the transition state of the gas-phase insertion TiCl4 + SiCl2 → Ti(SiCl3)Cl3, singlet path by ωB97X-D3(BJ) -> r_Ti–Cl (breaking bond) 2.18 Å, order of the breaking titanium-chlorine bond from Mayer analysis 1.10, distance between the Ti and Si atoms of the bond being made 4.00 Å, Mayer bond index for the forming Ti-Si bond 0.00, distance between the Si and Cl atoms of the bond being made 3.09 Å, Mayer bond index for the forming Si-Cl bond 0.10
transition state of the gas-phase protolysis TiCpCl3 + HCOOH → Ti(HCOO)CpCl2 + HCl, on the singlet potential energy surface by ωB97X-D3(BJ) -> r_Ti–Cl (breaking bond) 2.94 Å, order of the breaking titanium-chlorine bond from Mayer analysis 0.33, r_H–O (breaking bond) 1.44 Å, order of the breaking hydrogen-oxygen bond from Mayer analysis 0.23, distance between the Ti and O atoms of the bond being made 1.93 Å, Mayer bond index for the forming Ti-O bond 0.62
reactant complex (RC) for the abstraction TiCl$_4$(g) + SiCl$_3$(g) → TiCl$_3$(g) + SiCl$_4$(g), multiplicity: doublet by ωB97X-D3(BJ) -> d(Ti–Cl) for the bond broken by the reaction 2.18 Å, Ti-Cl Mayer bond order (bond broken by the reaction) 1.14, separation of the silicon and chlorine atoms between which the reaction forms a bond 3.11 Å, Mayer bond order of the Si–Cl bond formed in the reaction 0.06
gaseous TiCl2(NEt2), name: dichloro(diethylamido)titanium by ωB97X-D3(BJ) -> Ti–Cl distance (center to ligand) 2.235 Å, Ti–N distance 1.852 Å, angle subtended at Ti by two Cl atoms 123 °, Cl-Ti-N bond angle 118 °
intermediate in the gas-phase exchange of ligands between Ti(CH$_3$)Cl$_3$ and AlH$_3$ to give TiH(CH$_3$)Cl$_2$ and AlH$_2$Cl, spin singlet, original and newly formed bonds coexisting by ωB97X-D3(BJ) -> d(Ti–Cl) for the bond broken by the reaction 2.45 Å, Ti-Cl Mayer bond order (bond broken by the reaction) 0.58, d(Al–H) for the bond broken by the reaction 1.70 Å, Al-H Mayer bond order (bond broken by the reaction) 0.42, separation of the titanium and hydrogen atoms between which the reaction forms a bond 1.80 Å, Mayer bond order of the Ti–H bond formed in the reaction 0.52
the reactant complex of the gas-phase protolysis TiCl4 + N2H4 → Ti(NH2NH)Cl3 + HCl, singlet by ωB97X-D3(BJ) -> d(Ti–Cl) for the bond broken by the reaction 2.30 Å, Ti-Cl Mayer bond order (bond broken by the reaction) 0.94, d(H–N) for the bond broken by the reaction 1.01 Å, H-N Mayer bond order (bond broken by the reaction) 0.94, separation of the titanium and nitrogen atoms between which the reaction forms a bond 2.18 Å, Mayer bond order of the Ti–N bond formed in the reaction 0.84
product-side complex on the gas-phase ligand-exchange pathway from TiCl$_4$ + AlH(CH$_3$)$_2$ to TiHCl$_3$ + Al(CH$_3$)$_2$Cl, singlet spin state by ωB97X-D3(BJ) -> d(Ti–Cl) for the bond broken by the reaction 2.41 Å, Ti-Cl Mayer bond order (bond broken by the reaction) 0.66, d(Al–H) for the bond broken by the reaction 4.32 Å, Al-H Mayer bond order (bond broken by the reaction) 0.00, separation of the titanium and hydrogen atoms between which the reaction forms a bond 1.63 Å, Mayer bond order of the Ti–H bond formed in the reaction 0.96
gaseous TiCl2(NH2), name: amidodichlorotitanium by ωB97X-D3(BJ) -> Ti–Cl distance (center to ligand) 2.218 Å, Ti–N distance 1.869 Å, angle subtended at Ti by two Cl atoms 126 °, Cl-Ti-N bond angle 117 °
gaseous TiCl(OMe)2, name: chlorodimethoxotitanium by ωB97X-D3(BJ) -> Ti–Cl distance 2.250 Å, Ti–O distance (center to ligand) 1.777 Å, Cl-Ti-O bond angle 120 °, angle subtended at Ti by two O atoms 121 °
gaseous TiClBr⁻, quartet, anion of: bromochlorotitanium by ωB97X-D3(BJ) (remark: a ground state's spin is unsure; the ion may have a lower form) -> Ti–Cl distance 2.377 Å, Ti–Br distance 2.536 Å, Br-Ti-Cl bond angle 178 °
gaseous TiClI, name: chloroiodotitanium by ωB97X-D3(BJ) -> Ti–Cl distance 2.247 Å, Ti–I distance 2.583 Å, Cl-Ti-I bond angle 179 °